First-principles data

ordered Zr0.5Ti0.5O2 [Cm, monoclinic], +0.8% uniaxial strain along [010] | DFT-LDA | E_strain 0.502 meV per atom | longitudinal stress in uniaxial tension (+) or compression (−) 1.506 GPa
ZrS3 [P2_1/m, monoclinic], +2% biaxial strain in the (001) plane | r2SCAN+D3(BJ) | E_strain 7.414 meV per atom | mean in-plane normal stress in the tension-positive convention 2.767 GPa
GeSe, sheet, +0.75% uniaxial strain along a shortest lattice vector | DFT (PBEsol) | E_strain 0.260 meV per atom | uniaxial stress (tension positive) 0.300 N/m
WZ GaAs, -1.2% biaxial strain in the (0001) plane | GFN1-xTB (tight binding) | E_strain 2.646 meV per atom | mean in-plane normal stress in the tension-positive convention -1.538 GPa
D019 Ti3Ga, +1.5% biaxial strain in the (0001) plane, other dimensions held | DFT (PBEsol) | E_strain 6.359 meV per atom | mean in-plane normal stress in the tension-positive convention 4.142 GPa
Tl3Mg [P6_3/mmc, hexagonal], +3% uniaxial strain along [11-20], other dimensions held | PET-OMAD-S (machine-learned potential) | E_strain 3.046 meV per atom | longitudinal stress in uniaxial tension (+) or compression (−) 1.161 GPa
SrCaTi2O6 [I-42m], -2.4% biaxial strain in the (001) plane | MACE-MPA-0 (machine-learned potential) | E_strain 13.07 meV per atom | mean in-plane normal stress in the tension-positive convention -7.537 GPa
MnPtNi6 [Fm-3m, cubic], +0.75% uniaxial strain along [001] | SevenNet-l3i5 (machine-learned potential) | E_strain 0.237 meV per atom | longitudinal stress in uniaxial tension (+) or compression (−) 0.886 GPa
ordered Ge0.625Si0.375 [P3m1, trigonal], +1% biaxial strain in the (0001) plane | PET-MAD-S 1.6 (machine-learned potential) | E_strain 2.264 meV per atom | mean in-plane normal stress in the tension-positive convention 1.654 GPa
CLYC (Cs2LiYCl6), +2% uniaxial strain along [110] | optB88-vdW | E_strain 1.207 meV per atom | longitudinal stress in uniaxial tension (+) or compression (−) 0.661 GPa
LaScAl2O6 [Imm2], +1.5% uniaxial strain along [001] | DFT (PBE) | E_strain 2.148 meV per atom | longitudinal stress in uniaxial tension (+) or compression (−) 4.543 GPa
InN [F-43m], -1.5% biaxial strain in the (001) plane | DFT-LDA | E_strain 3.103 meV per atom | mean in-plane normal stress in the tension-positive convention -2.217 GPa
TiV2 [Fd-3m, cubic], +0.75% uniaxial strain along [111] | PET-OMat-S (machine-learned potential) | E_strain 0.032 meV per atom | longitudinal stress in uniaxial tension (+) or compression (−) 0.016 GPa
TlInP2 [R3m, rhombohedral], +2% biaxial strain in the (11-20) plane, other dimensions held | DFT (r2SCAN) | E_strain 9.186 meV per atom | mean in-plane normal stress in the tension-positive convention 2.649 GPa
ScZnAlO4 [R3m, rhombohedral], -2.4% biaxial strain in the (0001) plane | DFT (PBEsol) | E_strain 12.94 meV per atom | mean in-plane normal stress in the tension-positive convention -8.388 GPa
rutile TiO2 [P4_2/mnm, tetragonal], -2% biaxial strain in the (001) plane | PET-OMat-S (machine-learned potential) | E_strain 9.096 meV per atom | mean in-plane normal stress in the tension-positive convention -6.968 GPa